DFT results

At the hybrid DFT (HSE06) level, a Na interstitial (Na_i) in diamond-cubic Ge (in the q = +1 charge state) shows a distance from Na to Ge (the 4 nearest Ge) of 2.60 Å, a stretching force constant between Na and Ge (the 4 nearest Ge) of 3.8 eV/Å², a distance from Na to Ge (the 5th to 10th nearest Ge) of 2.89 Å and a stretching force constant between Na and Ge (the 5th to 10th nearest Ge) of 1.7 eV/Å².

According to DFT (r2SCAN), a Na interstitial (Na_i) in zinc-blende Ge0.5Si0.5 (ordered host, defect in charge state +1) has a distance from Na to Ge (the 4 nearest Ge) of 2.55 Å, a stretching force constant between Na and Ge (the 4 nearest Ge) of 4.2 eV/Å², a distance from Na to Si (the 6 nearest Si) of 2.83 Å and a stretching force constant between Na and Si (the 6 nearest Si) of 1.8 eV/Å².